Computed values

GGA-PBEsol predicts that niobium-site rhenium in D022 NbAl3 (1 out of 9) has a N(E) within ~0.4 eV of EF of 0.238 states/eV per atom.
GGA-PBEsol gives cobalt-site nickel in L21 MnCo2Al (6.25% Ni substitution) a N(E) within ~0.4 eV of EF of 0.607 states/eV per atom, a near-EF spin polarization of 67.58 %, a net μ_spin per cell of 33.03 μB and a largest local magnetic moment (spin contribution) of 2.662 μB.
LDA predicts that a neutral In-on-Cu antisite in AgCu4In in F-43m (24-atom cell) has a N(E) within ~0.4 eV of EF of 0.342 states/eV per atom.
GGA-PBEsol predicts that Hf2ZrRu3Ge2Si in Amm2, No. 38 has a N(E) within ~0.4 eV of EF of 0.458 states/eV per atom.
BEEF-vdW gives a neutral missing magnesium atom in SrMg2Pd in Cmcm, No. 63 (32 atoms per supercell) a N(E) within ~0.4 eV of EF of 0.544 states/eV per atom.
r2SCAN-L gives Co3Si2 in C2/m, No. 12 a N(E) within ~0.4 eV of EF of 0.468 states/eV per atom.
HSE12 predicts that antimony-site silicon in Au5AgSb in P4/mmm, No. 123 (1 out of 4) (remark: doubtful) has a N(E) within ~0.4 eV of EF of 0.252 states/eV per atom.
r²SCAN gives MnRuRhGe in F-43m, No. 216 a N(E) within ~0.4 eV of EF of 0.478 states/eV per atom, a near-EF spin polarization of 86.30 % and a largest local magnetic moment (spin contribution) of 3.645 μB.
HSE predicts that Co substituting for Ru in L12 NbRu3 in Pm-3m (8.33% Co) has a N(E) within ~0.4 eV of EF of 0.819 states/eV per atom.
GGA-PBEsol predicts that Ag7In3 in C2/m, No. 12 has a N(E) within ~0.4 eV of EF of 0.275 states/eV per atom.
HISS predicts that niobium-site silver in Nb3S4 in P6_3/m, No. 176 (1 out of 12) has a N(E) within ~0.4 eV of EF of 0.221 states/eV per atom.
AM05 gives a neutral Pd-on-Zr antisite in ZrPd3 in Pm-3m (32-atom cell) (remark: doubtful: the average over energy may be far from the value at the Fermi level itself, and can even change the other way) a N(E) within ~0.4 eV of EF of 0.325 states/eV per atom.